formula	symmetry	theory	electron effective mass [m_0]
ordered Cd0.4Zn0.6Se0.4Te0.6	Cm	PBE	0.06